DFT results

Q: What does r2SCAN + SOC give for negative charge carriers (e⁻) in rhombohedral Bi2Ge3Te6 (space group R-3m, no. 166) (remark: The undoped crystal's own electrons and holes change the coefficient by 10 μV/K or more up to 10¹⁹ per cm³ at 300 K, up to 10¹⁹ at 600 K and up to 10²⁰ at 900 K, and the second set's often at heavier doping and lower temperature too. Those values, of which some even have their sign reversed, hang on the gap, and on giving electrons and holes the same relaxation time. r2SCAN usually makes a gap too narrow. HSE06 gives these bands a gap of 0.19 eV)?
A: The S (300 K, doping 1e+18 cm⁻³) is 17 μV K⁻¹.

Q: What does HSE06 + SOC give for negative charge carriers (e⁻) in orthorhombic Ga13Nb5 (space group Cmmm, no. 65)?
A: The S (300 K, doping 1e+21 cm⁻³) is 9 μV K⁻¹.

Task: estimate the r2SCAN + SOC result for negative charge carriers (e⁻) in monoclinic BaS3Sn2 (space group P21/m, no. 11).
Answer: S (300 K, doping 1e+21 cm⁻³) -14 μV K⁻¹

Task: estimate the HSE06 + SOC result for holes in 6H-SeZn.
Answer: S (300 K, doping 1e+18 cm⁻³) 497 μV K⁻¹, S (300 K, doping 1e+19 cm⁻³) 302 μV K⁻¹, S (300 K, doping 1e+20 cm⁻³) 125 μV K⁻¹ and S (300 K, doping 1e+21 cm⁻³) 33 μV K⁻¹

Task: estimate the r2SCAN + SOC result for negative charge carriers (e⁻) in orthorhombic LaTe3 (space group Cmcm, no. 63) (remark: The undoped crystal's own electrons and holes change the coefficient by 10 μV/K or more up to 10²¹ per cm³ at 300 K, up to 10²¹ at 600 K and up to 10²¹ at 900 K, and the second set's often at heavier doping and lower temperature too. Those values hang on the overlap, and on giving electrons and holes the same relaxation time. r2SCAN can close a real gap. HSE06 gives these bands no gap).
Answer: S (300 K, doping 1e+20 cm⁻³) -2 μV K⁻¹ and S (300 K, doping 1e+21 cm⁻³) -1 μV K⁻¹

Task: estimate the HSE06 + SOC result for negative charge carriers (e⁻) in orthorhombic Cs2LiS4V (space group Fddd, no. 70).
Answer: S (300 K, doping 1e+18 cm⁻³) -553 μV K⁻¹, S (300 K, doping 1e+19 cm⁻³) -356 μV K⁻¹, S (300 K, doping 1e+20 cm⁻³) -171 μV K⁻¹ and S (300 K, doping 1e+21 cm⁻³) -61 μV K⁻¹

Q: What does HSE06 + SOC give for holes in Ruddlesden-Popper Ba2O4Sn?
A: The S (300 K, doping 1e+18 cm⁻³) is 711 μV K⁻¹, the S (300 K, doping 1e+19 cm⁻³) is 513 μV K⁻¹, the S (300 K, doping 1e+20 cm⁻³) is 318 μV K⁻¹ and the S (300 K, doping 1e+21 cm⁻³) is 144 μV K⁻¹.

Task: estimate the HSE06 + SOC result for holes in monoclinic Cl4Cs2O2U (space group C2/m, no. 12) (remark: The holes are so heavy that they may hop rather than move in bands, which the calculation assumes).
Answer: S (300 K, doping 1e+18 cm⁻³) 750 μV K⁻¹, S (300 K, doping 1e+19 cm⁻³) 551 μV K⁻¹, S (300 K, doping 1e+20 cm⁻³) 352 μV K⁻¹ and S (300 K, doping 1e+21 cm⁻³) 151 μV K⁻¹

Task: estimate the HSE06 + SOC result for holes in rhombohedral F4H3K (space group R-3c, no. 167) (remark: The holes are so heavy that they may hop rather than move in bands, which the calculation assumes).
Answer: S (300 K, doping 1e+18 cm⁻³) 872 μV K⁻¹, S (300 K, doping 1e+19 cm⁻³) 674 μV K⁻¹, S (300 K, doping 1e+20 cm⁻³) 475 μV K⁻¹ and S (300 K, doping 1e+21 cm⁻³) 278 μV K⁻¹

Q: What does HSE06 + SOC give for holes in beta-CdP2 (space group P43212, no. 96)?
A: The S (300 K, doping 1e+18 cm⁻³) is 599 μV K⁻¹, the S (300 K, doping 1e+19 cm⁻³) is 403 μV K⁻¹, the S (300 K, doping 1e+20 cm⁻³) is 219 μV K⁻¹ and the S (300 K, doping 1e+21 cm⁻³) is 75 μV K⁻¹.

Task: estimate the HSE06 + SOC result for negative charge carriers (e⁻) in sulphotsumoite (Bi3STe2).
Answer: S (300 K, doping 1e+18 cm⁻³) 66 μV K⁻¹, S (300 K, doping 1e+19 cm⁻³) 36 μV K⁻¹ and S (300 K, doping 1e+21 cm⁻³) -24 μV K⁻¹

Task: estimate the HSE06 + SOC result for holes in monoclinic Ca2Ni3O8 (space group C2/m, no. 12).
Answer: S (300 K, doping 1e+18 cm⁻³) 679 μV K⁻¹, S (300 K, doping 1e+19 cm⁻³) 481 μV K⁻¹, S (300 K, doping 1e+20 cm⁻³) 284 μV K⁻¹ and S (300 K, doping 1e+21 cm⁻³) 95 μV K⁻¹